Computed values

decomposition step of surface-bound cyclic CH2CH2CH2CH2CH2 to cyclic CH2CH2CH2CH2CH plus adsorbed H on Ru(10-15) by rev-vdW-DF2 -> length of the breaking C-H bond in the transition state 1.42 angstrom, absolute value of the transition-state imaginary frequency, frozen slab 636 cm⁻¹, total net Bader charge of the adsorbed species in the TS geometry 0.00 e, change in forward activation energy on including zero-point energy -0.16 eV
reaction Mo((CH3)3CN)2(N(CH3)2)2* → Mo(CH3C(CH2)(CH3)N)((CH3)3CN)(N(CH3)2)2* + H* on Mo(110) precovered with 24.0 B per nm², lateral cell area: 1.75 nm² by rev-vdW-DF2 (remark: the search may have missed a lower arrangement of the layer) -> length of the breaking C-H bond in the transition state 1.42 angstrom, absolute value of the transition-state imaginary frequency, frozen slab 1121 cm⁻¹, total net Bader charge of the adsorbed species in the TS geometry -0.42 e, change in forward activation energy on including zero-point energy -0.14 eV